Zr28CuC24 [R-3], NSP calculation by DFT (r2SCAN) -> cell volume per atom 14.1 Å3/atom
Ir2CuB [P63/mmc] by DFT (r2SCAN) -> cell volume per atom 11.9 Å3/atom
TaFeSn [F-43m] by DFT (r2SCAN) -> cell volume per atom 18.1 Å3/atom
BiHf8Zr7O32 [Cm] by DFT (r2SCAN) -> cell volume per atom 11.4 Å3/atom